Simulation summary

DFT (r2SCAN) gives Sn2AlY5 (space group No. 63) a ρ_calc of 5.18 g/cc, a formation energy ΔEcp relative to the most competing phases of 0 meV atom⁻¹, a cohesive energy (E_coh) of 4.54 eV per atom and a density of states at the Fermi level of 0.52 per eV per atom.

DFT (r2SCAN) gives Mg3Rh5 (space group Im-3m) a ρ_calc of 8.43 g/cc, a formation energy ΔEcp relative to the most competing phases of 61 meV atom⁻¹, a cohesive energy (E_coh) of 4.35 eV per atom and a density of states at the Fermi level of 0.86 per eV per atom.

r²SCAN+rVV10 gives LiBaLaCl6 (space group P3) a ρ_calc of 3.70 g/cc, a formation energy ΔEcp relative to the most competing phases of 32 meV atom⁻¹ and a cohesive energy (E_coh) of 4.50 eV per atom.

When Na2Te (Fm-3m) is measured, the density is 2.9 g/cm³ and the cohesive energy is 2.52 eV per atom (heats of formation). r²SCAN+rVV10 predicts that disodium telluride (Na2Te) (space group No. 225) has a ρ_calc of 3.05 g/cc and a cohesive energy (E_coh) of 2.70 eV per atom.

DFT-PBE gives CuZnTeI (space group P3m1) a ρ_calc of 5.47 g/cc, a formation energy ΔEcp relative to the most competing phases of 68 meV atom⁻¹ and a cohesive energy (E_coh) of 2.39 eV per atom.

DFT (r2SCAN) predicts that MgAc2Si3O10 (space group No. 2) has a ρ_calc of 6.16 g/cc, a formation energy ΔEcp relative to the most competing phases of 113 meV atom⁻¹ and a cohesive energy (E_coh) of 6.46 eV per atom.

DFT (r2SCAN) gives SnAlBa (space group No. 187) a ρ_calc of 4.80 g/cc, a formation energy ΔEcp relative to the most competing phases of 10 meV atom⁻¹, a cohesive energy (E_coh) of 3.53 eV per atom and a density of states at the Fermi level of 0.51 per eV per atom.

r²SCAN+rVV10 gives B2TeO6 (space group No. 148) a ρ_calc of 4.11 g/cc, a formation energy ΔEcp relative to the most competing phases of 49 meV atom⁻¹ and a cohesive energy (E_coh) of 5.41 eV per atom.